DFT results

1. ScIrBi [I4mm]: r2SCAN+rVV10 net magnetization 0.02 μB per atom
2. potassium nickel phosphide KNi2P2 [No. 139]: GGA-PBE net magnetization 0.00 μB per atom
3. PbMgZrF8 [C2/c]: r²SCAN net magnetization 0.00 μB per atom
4. Pt5PbP [P4/mmm]: r²SCAN net magnetization 0.00 μB per atom